Computed values

Q: What does r2SCAN+U+rVV10 give for RbHgFe2Cl8 in C2/m?
A: The depth of the other spin channel's band edge below the valence band maximum is 1.67 eV and the opposite-spin conduction band edge above the CBM is 0.52 eV.

Task: estimate the r2SCAN+U result for zinc manganite (ZnMn2O4) in I41/a.
Answer: max. atomic-sphere spin moment m_s 3.33 Bohr magnetons, average spin splitting in the highest 1 eV of occupied states 0.174 eV, splitting between spin-up and spin-down bands averaged over the bottom 1 eV of empty states 0.13 eV and energy of the most stable non-altermagnetic spin configuration with respect to the most stable altermagnetic one 3.7 meV per magnetic atom

Q: What does r²SCAN give for Pd2Pt5Cu in I4/mmm?
A: The stiffness coefficient c11 is 303 GPa, the stiffness coefficient c12 is 216 GPa, the stiffness coefficient c13 is 196 GPa, the stiffness coefficient c33 is 301 GPa, the stiffness coefficient c44 is 84.8 GPa and the stiffness coefficient c66 is 110 GPa.

Task: estimate the r2SCAN+U+rVV10 result for KFeCl3 in C2/m.
Answer: heat of formation -1.60 eV/atom